Ti3SnO8 (P2/m) by DD-r2SCANH with spin-orbit coupling -> DD-r2SCANH minimum direct gap minus fundamental gap 0.00 eV
TlSrVO4 (P2_12_12_1) by DD-r2SCANH with spin-orbit coupling -> DD-r2SCANH minimum direct gap minus fundamental gap 0.14 eV
CdBeTe2 (I-42d) by DD-r2SCANH with spin-orbit coupling -> DD-r2SCANH minimum direct gap minus fundamental gap 0.02 eV
Zr2N2Se (P63/mmc) by DD-r2SCANH with spin-orbit coupling -> DD-r2SCANH minimum direct gap minus fundamental gap 1.30 eV
Al2GeTe (I-42d) by DD-r2SCANH with spin-orbit coupling -> DD-r2SCANH minimum direct gap minus fundamental gap 0.00 eV
TlPd3O4 (Fm-3m) by DD-r2SCANH with spin-orbit coupling -> DD-r2SCANH minimum direct gap minus fundamental gap 0.00 eV
PZT 40/60 (Pmm2) by DD-r2SCANH with spin-orbit coupling -> DD-r2SCANH minimum direct gap minus fundamental gap 0.17 eV
MgPo (F-43m) by DD-r2SCANH with spin-orbit coupling -> DD-r2SCANH minimum direct gap minus fundamental gap 0.00 eV
yttrium monoaluminate perovskite by DD-r2SCANH with spin-orbit coupling -> DD-r2SCANH minimum direct gap minus fundamental gap 0.00 eV
Ruddlesden–Popper Sr3Ti2O7 by DD-r2SCANH with spin-orbit coupling -> DD-r2SCANH minimum direct gap minus fundamental gap 0.26 eV
cubic barium zirconium oxide by DD-r2SCANH with spin-orbit coupling -> DD-r2SCANH minimum direct gap minus fundamental gap 0.23 eV
RbCuO2 (Cmcm) by DD-r2SCANH with spin-orbit coupling -> DD-r2SCANH minimum direct gap minus fundamental gap 0.39 eV